When Ni2GaGeO6 (space group R3) is calculated with r2SCAN+U, the volume is 9 Å³/atom.